First-principles data

Compound; Space group; System; Functional; Workfunction [eV]
Nb2HfC3; P-3m1; (10-11) surface plane, terminated by C over Nb, C and Nb; DFT (r2SCAN); 4.82
CaRh2Si2; I4/mmm; (101) surface, ending in Rh over Si; DFT (r2SCAN); 4.88
CuHgInTe3; Cm; (100) surface, ending in CuTe over Te; r2SCAN+rVV10; 5.15
Zr2VFe3; R-3m; (0001) surface, ending in 3 Fe over Zr; DFT (r2SCAN); 4.35
Tl3Y5; P6_3/mcm; (0001) surface plane, terminated by 2 Y over Y3Tl3; DFT (r2SCAN); 2.44
Ga3Co2Ca; Cmcm; (100) surface plane, terminated by Ga over Co; DFT (r2SCAN); 4.68
In4MgSc3; I4/mmm; (001) surface plane, terminated by 2 In over Sc; DFT (r2SCAN); 4.04
Cu2MgY; P6_3/mmc; (0001) surface plane, terminated by Cu over Mg; DFT (r2SCAN); 3.68
ScVP; P4/nmm; (001) surface, ending in Sc over P; DFT (r2SCAN); 2.91
InRhLa; P-62m; (0001) surface plane, terminated by La3Rh over Rh2In3; DFT (r2SCAN); 2.78
ScRh2Ge; I4/mmm; (001) surface, ending in ScGe over 2 Rh; DFT (r2SCAN); 3.21
V2MoO8; C2/m; (201) surface, ending in half a plane of MoO over O; DFT (r2SCAN); 6.60
CuGePSe; R3m; (10-11) surface plane, terminated by a half layer of Ge over Se; DFT (r2SCAN); 5.50
MoNbTa2B4; Amm2; (001) surface plane, terminated by 2 Ta over 2 B; DFT (r2SCAN); 4.20
YSc; Pmma; (001) surface, ending in Y over Sc; DFT (r2SCAN); 3.23
filled skutterudite Fe4PrSb12; -; (110) surface plane, terminated by Sb over 2 Sb; DFT (r2SCAN); 4.60